Calculated properties

According to r2SCAN, RbNa3GeO3 (space group P2_1) has a net magnetization of 0.0 μB/atom.
At the HSE06 level, LaLu2O3F3 (space group Cm) shows a net magnetization of 0.0 μB/atom.